Simulation summary

With HSE12s, we obtain for the (0 1 0) surface of Cu2Cs2SSe [Amm2] (8.0 Å slab) an ionization potential (IP) of 3.60 eV. Calculations on the (1 0 0) surface of ZrHfN2O [I4mm] (6.0 Å slab) with TM yield an ionization potential (IP) of 4.64 eV. Calculations on the (1 1 0) surface of InBN2 [I-42d] (9.5 Å slab) with PBEsol yield an ionization potential (IP) of 5.08 eV. Calculations on the (11-20) surface of Ru2SrO6 [P-31m] (5.2 Å slab) with HSEsol yield an ionization potential (IP) of 5.92 eV.